First-principles data

crystal & space group & functional & heat of formation [eV/atom] & lab value \\
\hline
Ag2BiSbSe4 & Imma & r2SCAN+rVV10 & -0.27 & - \\
tetragonal Be$_{2}$SiO$_{4}$ & I-42d & HSE06 hybrid DFT & -2.81 & Be2SiO4 (R-3): formation enthalpy -2117 kJ/mol (298 K) \\
monoclinic PbCu$_{2}$O$_{2}$ & C2/c & r2SCAN meta-GGA & -0.79 & - \\
monoclinic K$_{2}$P$_{4}$O$_{11}$ & C2 & r2SCAN meta-GGA & -2.31 & - \\